Computed values

At the DFT (LDA) level, cubic perovskite SRO shows a magnetic moment of 0.2 μB per atom. Measurements on SrRuO3 (orthorhombic perovskite, Pnma) find a saturation moment per atom of 0.28 μB. According to rMS-RPBEl, HfMnCoRh [F-43m] (-0.5% uniaxial strain along [001]) has a magnetic moment of 1.3 μB per atom. At the DFT-PBEsol level, MgV2TaO6 [#146] shows a magnetic moment of 0.5 μB per atom. At the DFT-PBEsol level, YbMnIn5 [P4/mmm] (remark: 4f moments left out) shows a magnetic moment of 0.4 μB per atom. According to DFT (r2SCAN), BeMnO2 [I-42d] (on the lattice of BeMgO2) has a magnetic moment of 1.2 μB per atom. According to MN15-L, CsCl-type cobalt monosilicide [#221] (AFM, alternating (110) planes) has a magnetic moment of 0.0 μB per atom. At the LDA+U level, C14H24N2NiO15P4 [#15] (P = 2 GPa) shows a magnetic moment of 0.0 μB per atom. At the hybrid DFT (HSE06) level, FeNi2Te4 [#12] (ε_biax = +1% in the (100) plane) (remark: doubtful) shows a magnetic moment of 0.2 μB per atom. At the DFT (LDA) level, NaBaVF6 [#149] (ε_biax = -0.5% in the (0001) plane) shows a magnetic moment of 0.2 μB per atom. According to DFT (LDA), MnRh2Ga [#225] (moments aligned in the same direction) has a magnetic moment of 1.0 μB per atom. According to r²SCAN+rVV10, C5H10N2NiO8 [#2] (P = 4 GPa) has a magnetic moment of 0.1 μB per atom. According to DFT (LDA), V4O9 [#62] has a magnetic moment of 0.1 μB per atom. According to N12, Mn3Fe3PtNi [#99] (remark: doubtful) has a magnetic moment of 0.7 μB per atom. At the WC level, MgCo2 [#227] (moments aligned in the same direction) shows a magnetic moment of 1.0 μB per atom. At the DFT (r2SCAN) level, Pt4CoNi [#129] (under +4.5% shear between [110] and [001]) shows a magnetic moment of 0.7 μB per atom. According to DFT-PBEsol, FeCuSbAsO6 [#146] has a magnetic moment of 0.3 μB per atom.